Task: estimate the r2SCAN+D3(BJ)+SOC result for a (100) slab of ε-Ag3Sn (space group Pmmn) (4.9 Å film).
Answer: density of states within about 0.2 eV of the Fermi level 0.496 states/eV per atom

Q: What does AM05 give for a film, in (001) orientation, of iron diantimonide (about 8 Å thick)?
A: The density of states within about 0.2 eV of the Fermi level is 1.032 states/eV per atom, the spin polarisation near the Fermi level is -42.86 % and the largest spin moment on one atom is 2.480 μB.